| formula | case | theory | Q_Bader(Bi), q = +1 [e] |
|---|---|---|---|
| CdTe | point defect Bi_Cd | r2SCAN+rVV10 | 0.80 |